Computed values

With rev-vdW-DF2, we obtain for the band of the Si-O stretch of OH bonded to Si (the lower in wavenumber of 2 such; one mode per cell) at the reacting site after the step O-H* + SiMe2(NMe2)2 → O-SiMe(NMe2)2* + CH4 on a-SiO2 surface at a coverage of 4.1 OH/nm² (slab model with a cell area of 1.5 nm²) (remark: one small patch, and a learned potential made the glass; the product may have lower forms) an average bond length for the stretching mode of 1.638 Å. With r²SCAN+rVV10, we obtain for the band of the O-H stretch of OH bonded to Ga (the lower in wavenumber of 2 such; one mode per cell) at the reacting site after the step O-GaMe2* + H2O → O-GaMe(OH)* + CH4 (earlier: GaMe3 binds at O-H and loses Me as CH4) on a-InGaZnO4 surface at a coverage of 6.9 OH/nm² (slab model with a cell area of 1.2 nm²) (remark: one small patch, and a learned potential made the glass; the product may have lower forms) an average bond length for the stretching mode of 0.967 Å and a k_∥ (Cartesian, interatomic, along the bond) of 47.6 eV/Å². With r²SCAN+rVV10, we obtain for the band of the symmetric Ir-O stretch of O bonded to three Ir (one mode per cell) at the reacting site after the step RuO4 → RuO3* + O* on bare Ir(111) surface (slab model with a cell area of 1.0 nm²) (remark: the product may have lower forms) an average bond length for the stretching mode of 2.043 Å and a k_∥ (Cartesian, interatomic, along the bond) of 8.1 eV/Å². With rev-vdW-DF2, we obtain for the band of the C-C stretch of CH3 bonded to C (mixed with the rock of CH3 bonded to C; skeletal bend at C bonded to three C and N; the highest in wavenumber of 3 such; 4 modes per cell) at the reacting site after the step Si-H* + Mo(NtBu)2(NMe2)2 → Si-Mo(NtBu)2(NMe2)* + HNMe2 on H-saturated Si(100)-2×1 (two H per dimer, one on each Si) (slab model with a cell area of 1.2 nm²) (remark: the product may have lower forms) an average bond length for the stretching mode of 1.538 Å. Calculations on the band of the C-C stretch of CH3 bonded to C (mixed with the rock of CH3 bonded to C; the 2nd highest in wavenumber of 3 such; 2 modes per cell) at the reacting site after the step N-H* + Mo(NtBu)2(NMe2)2 → N-Mo(NtBu)2(NMe2)* + HNMe2 on β-Si3N4(0001) with 6.0 NH2 and 6.0 NH per nm² (1.5 nm² cell) with rev-vdW-DF2 (remark: the product may have lower forms) yield an average bond length for the stretching mode of 1.540 Å. With PBEsol, we obtain for the band of the antisymmetric C-H stretch of CH3 bonded to Al and Hf (one mode per cell) at the reacting site after the step O-H* + AlMe3 → O-AlMe2* + CH4 on (-111) facet of monoclinic HfO2 hydroxylated to 2.3 terminal and 2.3 bridging OH sites per nm² (slab model with a cell area of 1.3 nm²) (remark: the product may have lower forms) an average bond length for the stretching mode of 1.102 Å. With rev-vdW-DF2, we obtain for the band of the antisymmetric C-H stretch of CH3 bonded to Si (2 modes per cell) at the reacting site before the step Cl* + SiMe3* → SiMe3Cl (earlier: SiMe3Cl dissociates at its bond to Cl) on bare Mo(110) surface (slab model with a cell area of 1.1 nm²) an average bond length for the stretching mode of 1.102 Å.